## In$_{5}$P$_{2}$AsSb$_{2}$ [No. 160], (11$\bar{2}$0) face, 4.4 Å thick film
DFT (PBEsol) results
surface energy per unit area: 0.40 J/m^2

## naumannite (Ag$_{2}$Se), (001) face, 7.7 Å thick film
PET-MAD-S 1.6 (machine-learned potential) results
surface energy per unit area: 0.31 J/m^2

## CuPt-ordered InGaAs$_{2}$ [No. 160], (11$\bar{2}$0) face, 4.2 Å thick film
MACE-MPA-0 (machine-learned potential) results
surface energy per unit area: 0.42 J/m^2

## rhombohedral In$_{2}$O$_{3}$, (0001) face, 9.8 Å thick film
PET-MAD-S 1.6 (machine-learned potential) results
surface energy per unit area: 1.39 J/m^2